Simulation summary

Q: What does r²SCAN give for the (10-14) facet of Co8HfMnTi2 in R3m, no. 160?
A: The surface energy is 2.6 J/m2.

Task: estimate the r²SCAN result for the (110) facet of AgBa2O4Sc in P4/mmm, no. 123.
Answer: surface energy 0.8 J/m2